First-principles data

Crystal & Symmetry & Case & Functional & Remark & Result \\
\hline
silicon & Fd-3m, no. 227 & substitutional S on the Si site at the interstitial-type Frank partial dislocation, Burgers vector 1/3⟨111⟩, line along ⟨110⟩, fault plane (111), core structure: 5/7 ring, with every atom fourfold, one defect per 15.4 Å of line & HSE06 on r2SCAN geometries & the same calculation in r2SCAN missed its lab check & defect–dislocation interaction energy at E_F = E_g/2 above the VBM, attraction counted as positive, charge 0 at the core and +1 in bulk 1.58 eV; E_b to the dislocation (q = +1, E_b > 0 attractive) 1.55 eV; E_b to the dislocation (q = 0, E_b > 0 attractive) 1.93 eV \\
tungsten & Im-3m, no. 229 & Ga substituting for W at a ⟨100⟩ edge dislocation, Burgers vector ⟨100⟩, line along ⟨011⟩, glide plane (011), one defect per 8.9 Å of line & r2SCAN on PBEsol geometries & this method missed its lab check & dislocation binding energy E_b (E_b > 0 means attraction) 1.81 eV \\
GaSb & F-43m & Ge on Sb's site at the Sb core of the 30° Shockley partial, Burgers vector 1/6⟨112⟩, line along ⟨110⟩, glide plane (111), core structure: glide set, with its core atoms paired along the line, one defect per 17.3 Å of line & dielectric-dependent r2SCAN hybrid on r2SCAN geometries & the same calculation in r2SCAN missed its lab check in Si; includes the potential of a charged line, which depends on the cell; an electronic state is unsure & E_b to the dislocation (q = -1, E_b > 0 attractive) 0.27 eV \\
indium phosphide & F-43m, no. 216 & sulfur on the phosphorus site at the undissociated screw dislocation, Burgers vector 1/2⟨110⟩, line along ⟨110⟩, core structure: glide set, reconstructed with a double period, one defect per 16.7 Å of line & r2SCAN meta-GGA & this method missed its lab check in Si; the core shifts or is rebuilt, so it depends on the defects' spacing & E_b to the dislocation (q = +1, E_b > 0 attractive) 0.36 eV \\
gallium arsenide & F-43m, no. 216 & Ga-site Zn impurity at the Lomer edge dislocation with As core, Burgers vector 1/2⟨110⟩, line along ⟨110⟩, glide plane (001), core structure: 5/7 ring, one defect per 16.0 Å of line & HSE06 on r2SCAN geometries & the same calculation in r2SCAN missed its lab check in Si; includes the potential of a charged line, which depends on the cell; the crystal between the cell's cores is strongly sheared & E_b to the dislocation (q = -1, E_b > 0 attractive) 0.79 eV \\
silicon carbide & P6_3mc, no. 186 & Fe substituting for Si at the 30° Si-core basal Shockley partial, 4H polytype, Burgers vector 1/3⟨1-100⟩, line along ⟨11-20⟩, glide plane (0001), core structure: glide set, with its core atoms paired along the line, one defect per 12.3 Å of line & HSE06 on r2SCAN geometries & the same calculation in r2SCAN missed its lab check in Si & binding energy to the dislocation (positive = attractive) at a Fermi level 0.72 eV above the VBM 1.90 eV; binding energy to the dislocation (positive = attractive) at a Fermi level 2.96 eV above the VBM 0.73 eV \\
gallium phosphide & F-43m, no. 216 & Ga-site In impurity at the Lomer edge dislocation with P core, Burgers vector 1/2⟨110⟩, line along ⟨110⟩, glide plane (001), core structure: 5/7 ring, one defect per 15.4 Å of line & HSE06 on r2SCAN geometries & the same calculation in r2SCAN missed its lab check in Si; the crystal between the cell's cores is strongly sheared & E_b to the dislocation (q = 0, E_b > 0 attractive) 0.63 eV \\
aluminum antimonide & F-43m, no. 216 & Ga_Al substitutional defect at a 30° Shockley partial with Sb core, Burgers vector 1/6⟨112⟩, line along ⟨110⟩, glide plane (111), core structure: glide set, with its core atoms paired along the line, one defect per 17.5 Å of line & HSE06 on r2SCAN geometries & the same calculation in r2SCAN missed its lab check in Si & E_b to the dislocation (q = 0, E_b > 0 attractive) 0.02 eV \\
niobium & Im-3m, no. 229 & substitutional Bi on the Nb site at the 1/2⟨111⟩ edge dislocation, Burgers vector 1/2⟨111⟩, line along ⟨112⟩, glide plane (110), one defect per 8.0 Å of line & RPBE on PBEsol geometries & the same calculation in r2SCAN missed its lab check in other metals & dislocation binding energy E_b (E_b > 0 means attraction) 0.34 eV \\
carbon & Fd-3m, no. 227 & Sn_C at the 30° Shockley partial, Burgers vector 1/6⟨112⟩, line along ⟨110⟩, glide plane (111), core structure: glide set, with its core atoms paired along the line, one defect per 10.1 Å of line & HSE06 on r2SCAN geometries & the same calculation in r2SCAN missed its lab check in Si & binding energy to the dislocation (positive = attractive) at a Fermi level 0.07 eV above the VBM 3.55 eV; binding energy to the dislocation (positive = attractive) at a Fermi level 5.13 eV above the VBM 5.17 eV \\
aluminum nitride & P6_3mc, no. 186 & Ca substituting for Al at an a-type threading edge dislocation (TED), Burgers vector 1/3⟨11-20⟩, line along [0001], glide plane (1-100), core structure: 4 ring, one defect per 10.0 Å of line & r2SCAN meta-GGA & this method missed its lab check in Si; the clean core has a lower form, which was corrected for & binding energy to the dislocation (positive = attractive) at a Fermi level 0.56 eV above the VBM 3.80 eV; binding energy to the dislocation (positive = attractive) at a Fermi level 3.09 eV above the VBM 3.66 eV \\
Ge & Fd-3m & Zn on Ge's site at the perfect screw dislocation, Burgers vector 1/2⟨110⟩, line along ⟨110⟩, core structure: glide set, reconstructed with a double period, one defect per 16.1 Å of line & r2SCAN meta-GGA & this method missed its lab check in Si; the clean dislocation would itself be charged & E_b to the dislocation (q = -2, E_b > 0 attractive) 0.39 eV \\
gallium nitride & P6_3mc, no. 186 & interstitial fluorine at an a-type threading edge dislocation (TED), Burgers vector 1/3⟨11-20⟩, line along [0001], glide plane (1-100), core structure: 8 ring, one defect per 10.4 Å of line & dielectric-dependent r2SCAN hybrid on r2SCAN geometries & the same calculation in r2SCAN missed its lab check in Si; the clean core has a lower form, which was corrected for; the core shifts or is rebuilt, so it depends on the defects' spacing & E_b to the dislocation (q = -1, E_b > 0 attractive) 3.99 eV \\
palladium & Fm-3m, no. 225 & substitutional Sn on the Pd site at the 1/2⟨110⟩ edge dislocation, Burgers vector 1/2⟨110⟩, line along ⟨112⟩, glide plane (111), one defect per 9.5 Å of line & RPBE on PBEsol geometries & the same calculation in r2SCAN missed its lab check in other metals & dislocation binding energy E_b (E_b > 0 means attraction) 0.12 eV \\
aluminum arsenide & F-43m, no. 216 & boron on the aluminum sublattice at the Al core of an undissociated 60° perfect dislocation, Burgers vector 1/2⟨110⟩, line along ⟨110⟩, glide plane (111), core structure: glide set, with a 5/7 ring and a single period, one defect per 16.1 Å of line & HSE06 on r2SCAN geometries & the same calculation in r2SCAN missed its lab check in Si & binding energy to the dislocation (positive = attractive) at a Fermi level 0.43 eV above the VBM 0.91 eV; binding energy to the dislocation (positive = attractive) at a Fermi level 1.48 eV above the VBM 0.99 eV \\
boron arsenide & F-43m, no. 216 & substitutional O on the As site at the As-core 30° Shockley partial, Burgers vector 1/6⟨112⟩, line along ⟨110⟩, glide plane (111), core structure: glide set, with its core atoms paired along the line, one defect per 13.5 Å of line & HSE06 on r2SCAN geometries & the same calculation in r2SCAN missed its lab check in Si; includes the potential of a charged line, which depends on the cell; an electronic state is unsure & defect–dislocation interaction energy at E_F = E_g/2 above the VBM, attraction counted as positive, charge -1 at the core and 0 in bulk 2.72 eV; E_b to the dislocation (q = -1, E_b > 0 attractive) 2.77 eV \\
cadmium telluride & F-43m, no. 216 & substitutional In on the Cd site at the Cd-core 30° Shockley partial, Burgers vector 1/6⟨112⟩, line along ⟨110⟩, glide plane (111), core structure: glide set, unreconstructed, one defect per 18.5 Å of line & r2SCAN meta-GGA & this method missed its lab check in Si; only the best place tried, as it's hardly bound or is repelled; includes the potential of a charged line, which depends on the cell & E_b to the dislocation (q = +1, E_b > 0 attractive) -0.17 eV \\